Calculated properties

| Formula | Symmetry | Case | Theory | Result |
|---|---|---|---|---|
| w-BN | P63mc | (10-10) surface, 8.9 Å film | revTPSS | IP 6.30 eV |
| cubic NiCu2 | #225 | (110) surface, 11.3 Å thick film | HSE06 | work function 4.76 eV |
| orthorhombic ordered Sn0.25Ge0.5Si0.25O2 | #59 | - | r2SCAN | electron band mass 0.28 mₑ |
| orthorhombic ordered Sn0.75Si0.25O2 | #71 | - | MACE-MPA-0+D3(BJ) (machine-learned potential) | cell volume per atom 11.2 A^3/atom |